First-principles data

compound	space group	case	functional	remark	isotropic component of the ⁹¹Zr hyperfine tensor [MHz]
monoclinic ZrO2	P21/c	C on O's site next to a vacancy of O, charge +1, spin 1/2, on the O site with 4 Zr at a mean 2.21 Å and the O site with 3 Zr at a mean 2.09 Å, about C1 symmetry, nucleus: Zr with 5 O at 2.05 to 2.18 Å and 1 C at 2.18 Å, 2.18 Å from the atom with the most spin	hybrid DFT (HSE06)	this charge is never the stable one; the isotropic part is numerically unsure by about 3 MHz; the isotropic part lacks core polarization	-15.9